r²SCAN run on BaScCuTe3 (space group P2_1/m) finished: computed smallest direct gap = 0.375 eV
HSE06+D3(BJ) run on WSnS2Se2 (space group P-6m2), In substituting for Sn, 1 in 4 finished: density of states within about 0.4 eV of the Fermi level = 0.163 states/eV per atom
r²SCAN run on HfNi2Si2 (space group I4/mmm) finished: density of states within about 0.4 eV of the Fermi level = 0.506 states/eV per atom
r²SCAN run on V2S3(10-11) surface (space group R-3c), slab thickness = 4.6 Å (remark: doubtful) finished: electron affinity = 4.99 eV